Simulation summary

Calculations on the gas-phase reaction Be(OiPr)2 → BeH(OiPr) + Me2CO with ωB97M(2)//PBE0-D3(BJ) (remark: not checked against measurements) yield a reaction enthalpy at 298 K of 180.7 kJ/mol.